Computed values

We ran DFT (r2SCAN) on Ca5Au2Ga (I4/mcm) and found that its interband contribution to ε2 at 0.5 eV is 75, its interband contribution to ε2 at 0.75 eV is 41, its interband contribution to ε2 at 1 eV is 30, its interband contribution to ε2 at 1.25 eV is 26, its interband contribution to ε2 at 1.5 eV is 19 and its interband contribution to ε2 at 2 eV is 11.
When Ti4Nb3Al9 (P4/mmm) is calculated with DFT (r2SCAN), the interband contribution to ε2 at 3 eV is 15 and the interband contribution to ε2 at 5 eV is 8.8.
We ran DFT (r2SCAN) on La2Ru2Zn (C2/c) and found that its interband contribution to ε2 at 0.5 eV is 61, its interband contribution to ε2 at 0.75 eV is 38, its interband contribution to ε2 at 1 eV is 31, its interband contribution to ε2 at 1.25 eV is 32, its interband contribution to ε2 at 1.5 eV is 33 and its interband contribution to ε2 at 2 eV is 24.
When Ba2Cu4SnGe3 (P-4m2) is calculated with DFT (r2SCAN), the interband contribution to ε2 at 0.5 eV is 41, the interband contribution to ε2 at 0.75 eV is 25, the interband contribution to ε2 at 1 eV is 22, the interband contribution to ε2 at 1.25 eV is 20, the interband contribution to ε2 at 1.5 eV is 15 and the interband contribution to ε2 at 2 eV is 8.6.